* aqueous-phase [Fe(C₃H₅O₃)(H₂O)₄]2+, octahedral, sextet, ligand bound by 1 alcohol O and 1 carboxyl O, protonated at carboxyl O; ligand, in any protonation state: L-lactate: ωB97M-V/SMD//B3LYP-D4 with no outer waters HOMO energy level (E_HOMO) -10.683 eV, ε_LUMO (orbital may be diffuse) -1.564 eV, solvation energy from a continuum solvent model -890.6 kJ mol⁻¹, μ about the COM 13.60 D
* Cl on O's site in amorphous In-Ga oxide (In:Ga = 3:1), at an O site originally bonded to Ga at 1.84 Å, Ga at 1.98 Å, In at 2.24 Å, In at 2.43 Å: HSE (remark: a learned potential made the glass; not checked against measurements; one site in one model; includes a lasting rearrangement of the glass) (+1/-1) defect level below the bottom of the conduction band -0.50 eV
* the reaction CH3C(CH)NC* → CH3C(C)NC* + H* on Ni(111): harmonic transition-state theory on optB88-vdW//rev-vdW-DF2 (remark: the same calculation in rev-vdW-DF2 missed its lab check on barriers) decadic logarithm of the forward rate coefficient in s⁻¹ at 200 °C 9.6, decadic logarithm of the forward rate coefficient in s⁻¹ at 300 °C 10.2, decadic logarithm of the forward rate coefficient in s⁻¹ at 400 °C 10.6, log10 of the reverse rate constant in s⁻¹ at 300 °C, per site at unit coverages 7.8
* a-SiO₂ (4.1 OH/nm²), reaction Ru(tmm)(CO)3 → Ru(tmm)(CO)2* + CO (Ru(tmm)(CO)3 = tricarbonyl(trimethylenemethane)ruthenium) at a full inhibitor layer of methanesulfonic acid (bound by MeSO3H + OH* → CH3SO3* + H2O; 3.4 per nm²), in-plane cell area 1.45 nm²: optB88-vdW//r²SCAN+rVV10 (remark: not checked against measurements; from a constrained structure, not a true saddle; one patch of a glass that a learned potential made; the constraint may raise the top; the slab has a lower form) ΔE‡ relative to the separated reactants 2.40 eV, reaction barrier from the adsorbed state 3.23 eV, change in transition-state energy on inhibition, inhibited minus uninhibited, most favourable site on each surface 1.69 eV
* *CH₃C + *O → *CH₂C + *OH on Rh(211): harmonic transition-state theory on r²SCAN+rVV10//rev-vdW-DF2 (remark: the same calculation in rev-vdW-DF2 missed its lab check on barriers; the slab's lower magnetic state isn't used) log10 of the forward rate constant in s⁻¹ at 200 °C, per site at unit coverages 5.0, log10 of the forward rate constant in s⁻¹ at 300 °C, per site at unit coverages 6.3, log10 of the forward rate constant in s⁻¹ at 400 °C, per site at unit coverages 7.2, log10 of the reverse rate constant in s⁻¹ at 300 °C, per site at unit coverages 3.3
* dissociation of adsorbed CH₃CO into adsorbed CH₃C and O on Mo(321): rev-vdW-DF2 TS C···O distance (bond cleavage) 1.81 angstrom, magnitude of the TS imaginary frequency with the slab atoms held fixed 454 cm⁻¹, net QTAIM charge on the adsorbate in the transition state -1.36 e, ΔZPE‡ (forward) -0.05 eV
* a-Al₂O₃ (7.2 OH/nm²), surface Al atom (bonded to 5 O, and to F of the adsorbate; 1.9 Å below the adsorbate-free surface's top heavy atom) beside intact adsorbed XeF2, surface concentration Γ = 0.90 nm⁻²: HSE06 ΔSCF on r²SCAN+rVV10 geometries (remark: its lab check passed, but had no case like this; one small patch, and a learned potential made the glass; the surface is metastable, as it has a lower form; at best metastable, as a reacted form is lower) Al 2p3/2 BE shift from the substrate signal 0.90 eV
* an extra Sr atom in hydrogenated amorphous silicon nitride (SiN:H) with 20% H, charge 0, mean over cells' lowest sites: r²SCAN (remark: this method missed its lab check; the glass is a bond-switching model; the guest binds to a flaw of the glass in some cells) shortest Sr–X distance (X = any atom) 2.45 angstrom
* CH₃C adsorbate on Pt(111): RPBE//rev-vdW-DF2 (remark: the same calculation in rev-vdW-DF2 missed its lab check) ΔEf [CH₄(g)/H₂(g) reference] 1.48 eV
* InAs (F-43m) with 6.25% of the As atoms replaced by Ge (1.1×10²¹ cm⁻³), non-SOC calculation, ordered array of charge-neutral dopants, undoped r2SCAN+rVV10 cell parameters: TASK on r²SCAN geometries (remark: the same calculation in HSE06 missed its lab check) calculated Eg(doped) − Eg(undoped), taken between host-like band edges -0.051 eV
* amorphous GeS2, reaction S-S + HF → S-F + H-S of one molecule with one S-S bond, at one 2.06 Å bond picked for a low transition state, with the attacked S bonded to 2 S, and the leaving S to 1 S and 1 Ge at an angle of 96° to the bond, at the transition state: r²SCAN+rVV10 (remark: a learned potential made the glass; other bonds change too) Bader atomic charge Q of the attacked sulfur centre 0.29 e, net atomic charge of the leaving S from Bader analysis -0.17 e, AIM charge on the fluorine atom from the reactant molecule -0.68 e, AIM charge on the hydrogen atom being transferred 0.05 e
* the reaction SiClCH3* → SiCH3* + Cl* on Si-terminated TaSi2(10-12): rev-vdW-DF2 TS Si···Cl distance (bond cleavage) 2.58 angstrom, magnitude of the TS imaginary frequency with the slab atoms held fixed 127 cm⁻¹, net QTAIM charge on the adsorbate in the transition state -0.40 e, ΔZPE‡ (forward) -0.03 eV
* gaseous SiMe(OEt)3, name: triethoxy(methyl)silane: ωB97X-D3(BJ) Hirshfeld atomic charge of Si 0.51 e, q_Hirshfeld(CH₃) -0.07 e, least positive Hirshfeld charge on one ethoxo ligand -0.15 e, most positive Hirshfeld charge on one ethoxo ligand -0.14 e
* B(AsH₃) + H⁻ channel of DEA to gaseous BH(AsH₃): B2GP-PLYP-D3(BJ)//ωB97X-D3(BJ) (remark: not checked against measurements; a ground state's spin is unsure; a species has a lower, rearranged form; the neutral has a lower form) thermodynamic threshold energy at 0 K 3.07 eV
* gaseous PMe2Ph, name: dimethyl(phenyl)phosphine: ωB97M-V without VV10//ωB97X-D3(BJ) dipole moment μ 1.19 D
* gas-phase reaction [Mg(OiPr)2]2 → 2 Mg(OiPr)2: a collision-limit estimate on PBE0-D3(BJ) (remark: not checked against measurements) log10 of the upper limit to the high-pressure-limit rate constant (s⁻¹) at 200 °C -11.7, log10 of the upper limit to the high-pressure-limit rate constant (s⁻¹) at 300 °C -6.0, log10 of the upper limit to the high-pressure-limit rate constant (s⁻¹) at 400 °C -2.0